Formula & System & Functional & Remark & Result \\
\hline
In-Ga-Zn oxide (amorphous, 1:3:2 metal atomic ratio) & O atom (bonded to 1 In, 1 Ga and 2 Zn; to 1 In, 1 Ga and 1 Zn without the defect; 3.06 Å from the defect) at an O vacancy holding one H (charge -1; as H on metal; the missing O was bonded to 1 In and 2 Ga; nearest metals Ga at 1.5 Å, Ga at 1.7 Å, In at 2.7 Å, Zn at 3.1 Å and In at 3.5 Å) & r²SCAN & such values missed their lab check; a learned potential made the glass; metals trap two of the electrons, and in HSE06 such forms are almost never as stable as charge +1 & oxygen-17 quadrupolar coupling C_Q -2.80 MHz; electric field gradient asymmetry parameter 0.44 \\
In-Ga-Zn oxide (amorphous, 1:3:6 metal atomic ratio) & O atom (bonded to 1 In, 1 Ga and 1 Zn; 3.62 Å from the defect) at interstitial H (charge -1; as a hydroxyl; nearest metals Ga at 2.4 Å, Zn at 2.6 Å, In at 2.7 Å, In at 2.7 Å and Zn at 3.0 Å) & HSE06 on r²SCAN geometries & such values missed their lab check; a learned potential made the glass; metals trap two of the electrons, and in HSE06 such forms are almost never as stable as charge +1 & oxygen-17 quadrupolar coupling C_Q 3.76 MHz \\
In-Ga-Zn oxide (amorphous, 1:1:4 metal atomic ratio) & O atom (neighbours Zn at 1.87 Å (which has 4 O), Zn at 1.89 Å (4 O), Zn at 1.89 Å (5 O); 1.98 Å from the defect) at an O vacancy (charge +2; the missing O was bonded to 1 Ga and 3 Zn; nearest metals Zn at 1.8 Å, Zn at 2.3 Å, Zn at 2.3 Å, Ga at 2.3 Å and Ga at 3.2 Å) & HSE06 on r²SCAN geometries & such values missed their lab check; a learned potential made the glass; includes a lasting rearrangement of the glass & oxygen-17 quadrupolar coupling C_Q 3.74 MHz; electric field gradient asymmetry parameter 0.26 \\
amorphous InGaZnO$_{4}$ & O atom (bonded to 2 Ga and 1 Zn; 2.78 Å from the defect) at an O vacancy holding two H (charge +2; as one H on metal and a hydroxyl; the missing O was bonded to 2 Ga and 1 Zn; nearest metals Ga at 1.8 Å, Ga at 1.9 Å, Zn at 2.5 Å, Zn at 3.9 Å and Ga at 3.9 Å) & r²SCAN & such values missed their lab check; a learned potential made the glass & oxygen-17 quadrupolar coupling C_Q 4.71 MHz; electric field gradient asymmetry parameter 0.67 \\